{"formula": "GaAl3N2P2", "sg": "No. 156", "xc": "vdW-DF2", "K0 [GPa]": 96}
{"formula": "Se2Cl", "sg": "C2/m", "xc": "r2SCAN+D3(BJ)", "E_form [eV/atom]": -0.17}
{"formula": "RuIr3Ga4", "sg": "Im-3m", "xc": "LDA", "density of electronic states g(E) within roughly 0.4 eV on either side of the Fermi level [states/eV per atom]": 0.200, "G_Hill [GPa]": 101.2, "aggregate Young's modulus Y (VRH) [GPa]": 269.3, "highest zone-center phonon frequency of the computed cell [cm⁻¹]": 255.6, "mixing energy relative to IrGa and RuGa in the Pm-3m structure [meV/atom]": -57.32, "Hill-averaged Poisson ratio": 0.330}
{"formula": "Nb8Ga", "sg": "No. 69", "xc": "PBEsol", "remark": "without LO-TO splitting", "highest phonon wavenumber at q = 0 (without LO–TO splitting) [cm⁻¹]": 213}